DFT results

When KCaScF6 in No. 174 is calculated with DFT-LDA (remark: doubtful: it includes the strain energy of another functional's geometry), the E_f is -3.91 eV/atom.
When Sr2CdO2ClBr in No. 107 is calculated with MS1, the E_f is -2.14 eV/atom.
We ran r2SCAN meta-GGA on Mn3FeRh2 in No. 123 and found that its E_f is -0.20 eV/atom.
We ran DFT-LDA on Cu4AlGaS6 in No. 8 (remark: doubtful: it includes the strain energy of another functional's geometry) and found that its E_f is -0.64 eV/atom.
When Zr2Nb2CoIrSi4 in C222 is calculated with DFT-LDA (remark: doubtful: it includes the strain energy of another functional's geometry), the E_f is -0.53 eV/atom.
We ran optB88-vdW on ZrV2C in No. 63 and found that its E_f is -0.36 eV/atom.
When AgCuZnSiTe4 in I-4 is calculated with PET-MAD-S 1.6 (machine-learned potential), the E_f is -0.22 eV/atom.
When Cd3ZnSeTe3 in No. 160 is calculated with r2SCAN meta-GGA, the E_f is -0.60 eV/atom.